DFT results

| Compound | Space group | System | Method | Remark | Result |
|---|---|---|---|---|---|
| TiSnS4 | P3m1, No. 156 | Ga replacing Sn, 1 in every 4 substituted | LDA | doubtful | net spin moment of the cell 0.226 μB; largest spin moment on one atom 0.034 μB |
| AlBP2 | - | 2D sheet | HSE06@PBE | - | electron affinity 3.3 eV |
| CuSn4 | Ccce, No. 68 | (110)-oriented surface, film thickness 11.1 Å | LDA | - | density of states within about 0.2 eV of the Fermi level 0.456 states/eV per atom |
| CsCdI2Br | P4/mmm, No. 123 | - | r²SCAN | - | computed band gap 0.4 eV |
| MnZnCl4 | C2/m | sheet, 1 layer | rVV10 | doubtful | hole mass (harmonic mean over directions) 1.437 m_e |
| Ni5AgIn6 | Pmmm, No. 47 | - | GGA-PBE | - | density of states within about 0.4 eV of the Fermi level 0.530 states/eV per atom |
| NaBiSSe | Pmn2_1, No. 31 | (100)-oriented surface, film thickness 4.2 Å | GGA-PBE | - | computed band gap 1.4 eV |
| KRbAgAlF6 | F-43m, No. 216 | - | GGA-PBEsol | - | static dielectric constant 11 |
| ScZnInO4 | R3m, No. 160 | N replacing O (next to 1 Sc and 3 Zn), 1 in every 16 substituted | GGA-PBEsol | - | net spin moment of the cell 0.999 μB; largest spin moment on one atom 0.466 μB |
| ScGaO3 | C2/m, No. 12 | (100)-oriented surface, film thickness 12.7 Å | MACE-MPA-0 (machine-learned potential) | - | surface energy 0.5 J/m2 |
| SnSi4C5 | R3m, No. 160 | neutral Sn-on-Si antisite (site 4 of 4), relative to the pure elements, supercell of 40 atoms | r²SCAN | doubtful: it includes the strain energy of another functional's geometry | formation energy 2.8 eV |
| Mn5Si3-type Y5Si3 | - | In replacing Si, 1 in every 12 substituted | optB88-vdW | doubtful: it includes the strain energy of another functional's geometry | substitution energy 1.0 eV |
| IrNiSi2 | Pmn2_1, No. 31 | - | GGA-PBE | - | lattice constant a 3.477 Å; lattice constant b 5.265 Å; lattice constant c 5.915 Å; density 9.418 g/cm³; mean distance to the nearest neighbour 2.368 Å; shortest distance between two atoms 2.361 Å |
| In3AlN2P2 | Cmm2, No. 35 | Hg replacing In (site 2 of 2), 8.33% Hg doping | GGA-PBE | - | density of states within about 0.4 eV of the Fermi level 0.140 states/eV per atom |
| ferroelectric LiNbO3 | - | Mo replacing Nb, 1 in every 8 substituted | GGA-PBEsol | - | lattice constant a 5.129 Å; lattice constant c 13.78 Å; mean distance from the doped site to its 6 nearest neighbours 1.955 Å; change in volume per atom -0.424 % |
| tetragonal BaFe2As2 | - | (100)-oriented surface, film thickness 5.9 Å | MACE-MPA-0 (machine-learned potential) | - | surface energy 1.0 J/m2 |
| Na4TeSeO6 | P3, No. 143 | - | GGA-PBEsol | - | electron effective mass 1.16 m_e |
| ScAlN2 | Cm, No. 8 | - | GGA-PBE | doubtful: it includes the strain energy of another functional's geometry | energy of mixing from AlN and ScN in the P63mc structure 113.1 meV/atom |
| Pt3Zn3Ge2 | Pm, No. 6 | Mg replacing Zn (next to 5 Pt and 1 Zn), 1 in every 12 substituted | r²SCAN | doubtful: it includes the strain energy of another functional's geometry | substitution energy -0.5 eV |
| CsRbAl2As2O7 | Imm2, No. 44 | - | r²SCAN | - | mean distance from Rb to its 5 nearest neighbours 3.000 Å |
| WN | P6_3mc, No. 186 | (10-10)-oriented surface, film thickness 5.1 Å | GGA-PBE | - | mean distance to the nearest neighbour 1.917 Å; distance between the film's outermost nuclei 3.492 Å; shortest distance between two atoms 1.917 Å |
| corundum-type Lu2S3 | - | (0001)-oriented surface, film thickness 12.0 Å | LDA (VWN) | doubtful: it includes the strain energy of another functional's geometry | surface energy 0.4 J/m2 |
| In2GaAsSb2 | Pm, No. 6 | - | GGA-PBE | - | lattice constant a 7.784 Å; lattice constant b 4.483 Å; lattice constant c 11.01 Å |
| HfZrS4 | P2/m, No. 10 | neutral interstitial S, supercell size: 24 atoms | PBE0@PBE | - | computed widest gap near the Fermi level 2.680 eV; computed gap between filled and empty levels 2.680 eV |